Crystal  System  Method  Surface energy γ [J/m2]
Heusler CuAuZn2  (110) surface  DFT-PBE  0.9